First-principles data

Al2Sc (Fd-3m), free-standing 1.83 nm thick (100) film, 19 atomic layers, both faces Al-terminated, 300 K, current along the less conductive in-plane <110> axis, by projection on atomic spheres / r²SCAN / share of the ballistic conductance (layer 13 from the top, Al) 1.5 % / share of the ballistic conductance (layer 14 from the top, Sc) 8.3 % / share of the ballistic conductance (layer 15 from the top, Al) 1.5 % / share of the ballistic conductance (layer 16 from the top, Sc) 6.7 % / share of the ballistic conductance (layer 17 from the top, Al) 1.3 % / share of the ballistic conductance (layer 18 from the top, Sc) 8.1 %
Zr-site Co in free-standing 1T-ZrS2 single layer / HSE (remark: the defect holds the carrier little better than the perfect sheet does; such values missed their lab check) / transition level above valence band (+2/+1) -0.16 eV / transition level below conduction band (+2/+1) 2.21 eV / transition level relative to the vacuum level (+2/+1) -7.27 eV
monoclinic HfO2 (P21/c), S on O's site next to a vacancy of Hf, charge -1, spin 1/2, on the O site with 3 Hf at a mean 2.08 Å, about C1 symmetry, nucleus: O with 3 Hf at 2.03 to 2.18 Å, 5.01 Å from the atom with the most spin / r2SCAN on HSE06 geometries (remark: this charge is never the stable one) / net spin on the atom (in its Voronoi cell) 0.011 electrons
2H-MoS2 (P63/mmc), C on S's site next to Re on Mo's site, 2H polytype, at the measured lattice, charge -1, atom: C with 1 Re at 1.97 Å and 2 Mo at 2.05 Å, part of the defect / r²SCAN / Bader charge of C (ground state) -0.89 e
perovskite BaZrO3 with 1 Ge for Zr in 8 formula units, stress-free, space group Pm-3m, pseudocubic axes a ≤ b ≤ c / PBEsol on r2SCAN+rVV10 geometries (remark: not checked against measurements; its symmetry isn't settled) / mean Born effective charge of Ba along a 2.75 e / mean Born effective charge of Ba along b 2.75 e / mean Born effective charge of Ba along c 2.75 e / mean Born effective charge of Zr along a 6.08 e / mean Born effective charge of Zr along b 6.08 e / mean Born effective charge of Zr along c 6.08 e
β-ZrF4(100) with one ZrF4 adunit, ligand transfer F* + HBr → Br* + HF, which hands Br to the added Zr atom (originally bonded to 6 F), cell area 1.54 nm² / RPBE//r2SCAN+rVV10 (remark: not checked against measurements) / energy of the most strongly bound state found (relative to the separated reactants) 0.00 eV / reaction energy (from the most strongly bound state found to the separated products) 0.39 eV
[Y(C4H5O6)(H2O)6]²⁺ = [Y(C4H4O6)(H2O)5]⁺ + H2O + H⁺ (aqueous), ligand, in any protonation state: L-tartrate / ωB97M-V/C-PCM//B3LYP-D4 with no outer waters and a literature proton hydration energy (remark: the same calculation in ωB97M-V/SMD missed its lab check) / pKa at 25 °C -4.0
decomposition of Co(CO)4* to Co(CO)3* + CO* on CH3CH(CH2)CH3-covered Al/Co-terminated CoAl(110) at 2.2 CH3CH(CH2)CH3/nm², A = 0.91 nm² / harmonic transition-state theory on RPBE//rev-vdW-DF2 (remark: may be too fast, as any rise to the separated fragments isn't counted) / log10 of the reaction probability per collision from the gas (300 °C, if the layer doesn't block it) 0.0
Si0.5Ge0.5(100)-(2×1), with one Cl on each dimer atom, etch step (*Ge)2SiCl2 → the surface without it + SiCl2(g) (SiCl2 leaving; once the site has reacted with 1 HCl), at the Si that starts bonded to Cl at 2.05, Cl at 2.07, Ge at 2.40 and Ge at 2.41 Å, whose 2.41 Å bond breaks, whose 2.40 Å bond breaks, 1.22 nm² cell / HSE06-D3(BJ)//r2SCAN+rVV10 (remark: includes the strain of a crowded layer; its k-points omit Γ, so the gap may be too wide; one random arrangement of the alloy) / calculated gap of the thin slab with its surface states (before the step) 1.89 eV / highest occupied level of the slab (before the step, relative to vacuum) -6.59 eV / lowest unoccupied level of the slab (before the step, relative to vacuum) -4.70 eV / calculated gap of the thin slab with its surface states (after the step, with any gaseous product gone) 1.06 eV / highest occupied level of the slab (after the step, with any gaseous product gone, relative to vacuum) -6.64 eV / lowest unoccupied level of the slab (after the step, with any gaseous product gone, relative to vacuum) -5.57 eV
amorphous indium-gallium oxide (2:1 In:Ga), Ga atom (bonded to 4 O at 1.83 to 1.86 Å), defect-free, melt-quenched sample 7 / r²SCAN (remark: such values missed their lab check; a learned potential made the glass) / quadrupole coupling C_Q of ⁷¹Ga -20.1 MHz / field-gradient asymmetry η 0.66
elementary step RhCl(CO)* → RhCl* + CO* on Rh(211) at an O precoverage of 15.0 nm⁻², A = 1.07 nm² / harmonic transition-state theory on RPBE//rev-vdW-DF2 (remark: the surface itself rearranges; the layer rearranges into a higher form than its reference, and a lower one may exist; the search may have missed a lower arrangement of the layer) / log10 of the forward rate constant in s⁻¹ (200 °C) -9.8 / log10 of the forward rate constant in s⁻¹ (300 °C) -5.6 / log10 of the forward rate constant in s⁻¹ (400 °C) -2.6
C2SiTi3 (P6_3/mmc), Ag hopping between interstitial positions / HSE06 on r2SCAN geometries (remark: not checked against measurements; a hybrid on so coarse a k-mesh is unreliable in a metal) / migration barrier (within the (001) plane) 0.05 eV